At the GFN1-xTB (tight binding) level, Pt$_{5}$Se$_{3}$S in P1 (remark: doubtful: it includes the strain energy of another functional's geometry) shows a ΔE$_{mix}$ vs. P21/c Pt$_{5}$Se$_{4}$ and P21/c Pt$_{5}$S$_{4}$ of -0.546 meV/atom. According to DFT-HSE06, Pt$_{10}$SeS$_{7}$ in P1 (remark: doubtful: it includes the strain energy of another functional's geometry) has a ΔE$_{mix}$ vs. P21/c Pt$_{5}$Se$_{4}$ and P21/c Pt$_{5}$S$_{4}$ of 3.596 meV/atom.